Computed values

We ran LAK with a full core hole on r²SCAN geometries on an O atom (neighbours In at 2.08 Å (which has 5 O), In at 2.10 Å (4 O), In at 2.17 Å (6 O); 2.85 Å from the defect) at an O vacancy (charge 0; the missing O was bonded to 1 In, 1 Ga and 2 Zn; nearest metals Ga at 1.7 Å, Zn at 1.7 Å, In at 2.6 Å, Zn at 2.8 Å and Ga at 3.7 Å) in amorphous InGaZnO₄ generated with a cooling rate of 3 K/ps (1 eV broadening, energy scale calibrated to ZnO's measured peak) (remark: such values missed their lab check; a learned potential made the glass) and found that its rising-edge energy at 0.25 Mb in the O K-edge absorption spectrum is 531.10 eV, its E_centroid (O K-edge XAS, 528–548 eV) is 538.01 eV, its 1st peak energy in O K-XANES (of 3 peaks) is 532.9 eV, its O K-edge photoabsorption peak location (no. 2 of 3) is 538.7 eV and its energy position of peak 3 of 3 in the O K-edge absorption spectrum is 546.5 eV.

When an O atom (neighbours Ga at 1.85 Å (which has 4 O), Ga at 1.87 Å (4 O), Ga at 1.97 Å (5 O)) (the lower in binding energy of 2 such) in a-GaZnO (Ga:Zn = 2:1) (defect-free, quenched sample 3, 1 eV broadening, energy scale calibrated to ZnO's measured peak) is calculated with LAK with a full core hole on r²SCAN geometries (remark: such values missed their lab check; a learned potential made the glass), the rising-edge energy at 0.25 Mb in the O K-edge absorption spectrum is 532.90 eV, the E_centroid (O K-edge XAS, 528–548 eV) is 538.83 eV, the 1st peak energy in O K-XANES (of 2 peaks) is 534.9 eV and the O K-edge photoabsorption peak location (no. 2 of 2) is 536.9 eV.

When an O atom (neighbours In at 2.12 Å (which has 6 O), In at 2.17 Å (6 O), In at 2.20 Å (5 O), In at 2.24 Å (7 O)) in a-InGaO (In:Ga = 3:1) (defect-free, quenched sample 6, 1 eV broadening, energy scale calibrated to ZnO's measured peak) is calculated with r²SCAN with half a core hole (remark: such values missed their lab check; a learned potential made the glass), the rising-edge energy at 0.25 Mb in the O K-edge absorption spectrum is 531.68 eV, the E_centroid (O K-edge XAS, 528–548 eV) is 538.54 eV, the 1st peak energy in O K-XANES (of 3 peaks) is 533.7 eV, the O K-edge photoabsorption peak location (no. 2 of 3) is 538.1 eV and the energy position of peak 3 of 3 in the O K-edge absorption spectrum is 539.9 eV.

When an O atom (neighbours In at 2.08 Å (which has 6 O), In at 2.09 Å (5 O), In at 2.12 Å (6 O), In at 2.53 Å (7 O)) in a-InZnO (In:Zn = 5:1) (defect-free, quenched sample 6, 1 eV broadening, energy scale calibrated to ZnO's measured peak) is calculated with r²SCAN with a full core hole (remark: such values missed their lab check; a learned potential made the glass), the rising-edge energy at 0.25 Mb in the O K-edge absorption spectrum is 531.45 eV, the E_centroid (O K-edge XAS, 528–548 eV) is 538.44 eV, the 1st peak energy in O K-XANES (of 2 peaks) is 533.5 eV and the O K-edge photoabsorption peak location (no. 2 of 2) is 538.2 eV.

We ran r²SCAN with a full core hole on an O atom (neighbours In at 2.09 Å (which has 5 O), In at 2.22 Å (6 O), In at 2.29 Å (6 O), In at 2.31 Å (6 O)) in a-InZnO (In:Zn = 1:2) (defect-free, quenched sample 6, 1 eV broadening, energy scale calibrated to ZnO's measured peak) (remark: such values missed their lab check; a learned potential made the glass) and found that its rising-edge energy at 0.25 Mb in the O K-edge absorption spectrum is 531.30 eV, its E_centroid (O K-edge XAS, 528–548 eV) is 538.09 eV, its 1st peak energy in O K-XANES (of 2 peaks) is 533.5 eV and its O K-edge photoabsorption peak location (no. 2 of 2) is 538.6 eV.

When an O atom (neighbours Ga at 1.84 Å (which has 4 O), Zn at 1.92 Å (4 O), In at 2.26 Å (5 O)) in amorphous In-Ga-Zn-O (In:Ga:Zn = 1:4:1) (defect-free, quenched sample 5, 1 eV broadening, energy scale calibrated to ZnO's measured peak) is calculated with r²SCAN with a full core hole (remark: such values missed their lab check; a learned potential made the glass), the rising-edge energy at 0.25 Mb in the O K-edge absorption spectrum is 532.02 eV, the E_centroid (O K-edge XAS, 528–548 eV) is 538.44 eV, the 1st peak energy in O K-XANES (of 4 peaks) is 533.8 eV, the O K-edge photoabsorption peak location (no. 2 of 4) is 537.0 eV, the energy position of peak 3 of 4 in the O K-edge absorption spectrum is 540.2 eV and the O K-edge XANES peak energy (peak 4 of 4) is 543.6 eV.

When an O atom (neighbours Ga at 1.93 Å (which has 4 O), In at 2.16 Å (6 O), In at 2.18 Å (5 O), In at 2.41 Å (6 O)) in amorphous In-Ga-Zn-O (In:Ga:Zn = 2:3:1) (defect-free, quenched sample 2, 1 eV broadening, energy scale calibrated to ZnO's measured peak) is calculated with r²SCAN with half a core hole (remark: such values missed their lab check; a learned potential made the glass), the rising-edge energy at 0.25 Mb in the O K-edge absorption spectrum is 531.68 eV, the E_centroid (O K-edge XAS, 528–548 eV) is 538.80 eV, the 1st peak energy in O K-XANES (of 2 peaks) is 533.6 eV and the O K-edge photoabsorption peak location (no. 2 of 2) is 538.2 eV.

We ran r²SCAN with a full core hole on an O atom (neighbours Zn at 2.00 Å (which has 4 O), Zn at 2.01 Å (4 O), Zn at 2.05 Å (4 O), Zn at 2.06 Å (4 O); 2.86 Å from the defect) at an O vacancy (charge +2; the missing O was bonded to 1 Ga and 3 Zn; nearest metals Zn at 2.2 Å, Zn at 2.4 Å, Zn at 2.8 Å, Ga at 2.9 Å and Ga at 3.1 Å) in amorphous Ga-Zn oxide (Ga:Zn = 1:5) (1 eV broadening, energy scale calibrated to ZnO's measured peak) (remark: such values missed their lab check; a learned potential made the glass; includes a lasting rearrangement of the glass) and found that its rising-edge energy at 0.25 Mb in the O K-edge absorption spectrum is 531.57 eV, its E_centroid (O K-edge XAS, 528–548 eV) is 538.35 eV, its 1st peak energy in O K-XANES (of 3 peaks) is 532.6 eV, its O K-edge photoabsorption peak location (no. 2 of 3) is 535.3 eV and its energy position of peak 3 of 3 in the O K-edge absorption spectrum is 541.9 eV.

We ran LAK with a full core hole on r²SCAN geometries on an O atom (neighbours Zn at 1.91 Å (which has 4 O), Zn at 1.91 Å (4 O), In at 2.05 Å (6 O)) in a-InZnO (In:Zn = 1:3) (defect-free, quenched sample 6, 1 eV broadening, energy scale calibrated to ZnO's measured peak) (remark: such values missed their lab check; a learned potential made the glass) and found that its rising-edge energy at 0.25 Mb in the O K-edge absorption spectrum is 531.33 eV, its E_centroid (O K-edge XAS, 528–548 eV) is 538.42 eV, its 1st peak energy in O K-XANES (of 2 peaks) is 532.9 eV and its O K-edge photoabsorption peak location (no. 2 of 2) is 536.6 eV.

When the mean spectrum of 48 random O atoms in a-InZnO (In:Zn = 1:5) (defect-free, 1 eV broadening, energy scale calibrated to ZnO's measured peak) is calculated with r²SCAN with half a core hole (remark: such values missed their lab check; a learned potential made the glass), the rising-edge energy at 0.25 Mb in the O K-edge absorption spectrum is 531.59 eV, the E_centroid (O K-edge XAS, 528–548 eV) is 538.77 eV and the energy position E_max of the only O K-edge XAS maximum is 537.3 eV.

We ran r²SCAN with a full core hole on an O atom (neighbours Zn at 1.89 Å (which has 4 O), In at 2.12 Å (5 O), Zn at 2.13 Å (5 O), In at 2.32 Å (6 O)) in a-InZnO (In:Zn = 2:1) (defect-free, quenched sample 7, 1 eV broadening, energy scale calibrated to ZnO's measured peak) (remark: such values missed their lab check; a learned potential made the glass) and found that its rising-edge energy at 0.25 Mb in the O K-edge absorption spectrum is 531.67 eV, its E_centroid (O K-edge XAS, 528–548 eV) is 538.20 eV, its 1st peak energy in O K-XANES (of 3 peaks) is 533.7 eV, its O K-edge photoabsorption peak location (no. 2 of 3) is 536.4 eV and its energy position of peak 3 of 3 in the O K-edge absorption spectrum is 546.1 eV.

We ran LAK with a full core hole on r²SCAN geometries on an O atom (neighbours Zn at 1.91 Å (which has 4 O), Zn at 1.91 Å (4 O), Zn at 1.95 Å (4 O)) in amorphous Ga-Zn oxide (Ga:Zn = 1:2) (defect-free, quenched sample 4, 1 eV broadening, energy scale calibrated to ZnO's measured peak) (remark: such values missed their lab check; a learned potential made the glass) and found that its rising-edge energy at 0.25 Mb in the O K-edge absorption spectrum is 531.62 eV, its E_centroid (O K-edge XAS, 528–548 eV) is 538.35 eV, its 1st peak energy in O K-XANES (of 4 peaks) is 533.8 eV, its O K-edge photoabsorption peak location (no. 2 of 4) is 536.3 eV, its energy position of peak 3 of 4 in the O K-edge absorption spectrum is 540.6 eV and its O K-edge XANES peak energy (peak 4 of 4) is 544.6 eV.

When an O atom (neighbours Zn at 1.90 Å (which has 4 O), In at 2.04 Å (6 O), In at 2.08 Å (5 O)) in amorphous In-Ga-Zn oxide (In:Ga:Zn = 2:1:2) (defect-free, quenched sample 5, 1 eV broadening, energy scale calibrated to ZnO's measured peak) is calculated with r²SCAN with half a core hole (remark: such values missed their lab check; a learned potential made the glass), the rising-edge energy at 0.25 Mb in the O K-edge absorption spectrum is 531.54 eV, the E_centroid (O K-edge XAS, 528–548 eV) is 538.53 eV, the 1st peak energy in O K-XANES (of 4 peaks) is 533.8 eV, the O K-edge photoabsorption peak location (no. 2 of 4) is 537.8 eV, the energy position of peak 3 of 4 in the O K-edge absorption spectrum is 540.0 eV and the O K-edge XANES peak energy (peak 4 of 4) is 546.6 eV.

We ran r²SCAN with a full core hole on an O atom (of a hydroxyl; neighbours In at 2.08 Å (which has 6 O), In at 2.13 Å (6 O), Zn at 2.15 Å (5 O); H at 1.005 Å; 1.01 Å from the defect) at interstitial H (charge +1; as a hydroxyl; nearest metals In at 2.5 Å, Ga at 2.5 Å, In at 2.6 Å, In at 2.7 Å and Zn at 2.8 Å) in amorphous In-Ga-Zn-O (In:Ga:Zn = 3:1:2) (1 eV broadening, energy scale calibrated to ZnO's measured peak) (remark: such values missed their lab check; a learned potential made the glass) and found that its rising-edge energy at 0.25 Mb in the O K-edge absorption spectrum is 533.22 eV, its E_centroid (O K-edge XAS, 528–548 eV) is 539.75 eV, its 1st peak energy in O K-XANES (of 3 peaks) is 534.3 eV, its O K-edge photoabsorption peak location (no. 2 of 3) is 539.8 eV and its energy position of peak 3 of 3 in the O K-edge absorption spectrum is 542.1 eV.

When an O atom (neighbours Ga at 1.85 Å (which has 4 O), Ga at 1.93 Å (5 O), Ga at 1.96 Å (5 O)) in a-InGaO (In:Ga = 1:5) (defect-free, quenched sample 1, 1 eV broadening, energy scale calibrated to ZnO's measured peak) is calculated with LAK with a full core hole on r²SCAN geometries (remark: such values missed their lab check; a learned potential made the glass), the rising-edge energy at 0.25 Mb in the O K-edge absorption spectrum is 532.58 eV, the E_centroid (O K-edge XAS, 528–548 eV) is 539.06 eV, the 1st peak energy in O K-XANES (of 3 peaks) is 534.2 eV, the O K-edge photoabsorption peak location (no. 2 of 3) is 541.8 eV and the energy position of peak 3 of 3 in the O K-edge absorption spectrum is 544.3 eV.